First-principles data

crystal	space group	case	functional	remark	result
Hg3Pb3SeTe4S	Cm, no. 8	-	PET-OMAD-S (machine-learned potential)	-	volume 33 Å³/atom
ScSe2	C2/m	(001) surface, 10.4 Å film	r2SCAN	-	electron affinity 4.1 eV
HZn2BO4	P21, no. 4	V_B^{×}, relative to the pure elements, supercell of 32 atoms	SOGGA	doubtful: it includes the strain energy of another functional's geometry	defect formation energy 9.8 eV
AuO(110)	I41/a, no. 88	7.2 Å thick	MS0	doubtful: it includes the strain energy of another functional's geometry	surface energy 0.8 J/m2
Sn3NbS8	-	Ta_Nb in a sheet, on 1 of 4 sublattice sites	HSE06	-	work function 5.8 eV
magnesium ditelluride (MgTe2)	Pnnm, no. 58	Se_Te, on 1 of 32 sublattice sites	HSE06	doubtful: it includes the strain energy of another functional's geometry	substitution energy -0.3 eV
Sn2PtFeNb2	I-42d, no. 122	-	r2SCAN	doubtful	mean electron mass 0.29 m_e
Cu2HgSiSTe3	Cm	-	LDA	-	theoretical gap between filled and empty levels 0.000 eV
HfPdAgIn	F-43m	-	LDA	-	density of states within about 0.4 eV of the Fermi level 0.405 states/eV per atom
Sr3Ga3N5	P-1	neutral Ga vacancy (site 1 of 3), 44-atom cell	r2SCAN	-	net spin moment of the cell 3 μB; largest spin moment on one atom 0.688 μB
TaCuSrS4	P21/m, no. 11	-	r2SCAN	-	theoretical widest gap near the Fermi level 2.141 eV; theoretical gap between filled and empty levels 2.141 eV
Ag2ClBr	Fmm2	(010) surface, 11.8 Å film	PBEsol	-	surface energy 0.1 J/m2
La5Sb3Br	P63/mcm, no. 193	V_Br^{×}, relative to the pure elements, supercell of 36 atoms	optB88-vdW	doubtful: it includes the strain energy of another functional's geometry	defect formation energy 3.6 eV
GaPdBa(001)	P213, no. 198	10.2 Å thick	PBEsol	-	work function 2.4 eV
In5GaSe3S3	Cm	-	MACE-MPA-0+D3(BJ) (machine-learned potential)	-	shear modulus (Hill average) 17.40 GPa; Young's modulus (Hill average) 43.56 GPa; Poisson's ratio (Hill average) 0.252
MgPb2Sn2Se5	Imm2	(100) surface, 8.3 Å film	BLYP	-	electron affinity 3.2 eV